## GaV3O9 (#15)
r2SCAN+U+rVV10, harmonic results
minimum Γ-point optical phonon frequency using r2SCAN with a Hubbard U correction (imaginary modes negative): 27 1/cm
highest zone-centre mode frequency from r²SCAN+U, neglecting LO–TO splitting: 1043 1/cm
minimum phonon frequency over cell-doubling q-points calculated with r2SCAN+U (negative values indicate imaginary modes): -16 1/cm
frequency of the most unstable phonon mode from r²SCAN+U (negative, or 0 if all modes are stable): -31 1/cm
upper limit of the r²SCAN+U phonon spectrum: 1056 1/cm